Formula, Symmetry, Functional, Shear modulus [GPa], Young's modulus [GPa]
RuP (ruthenium monophosphide), "P2₁/c, #14", r2SCAN, 104, 269
Bi3Se2S, P-3m1, r2SCAN+D4, 17, 44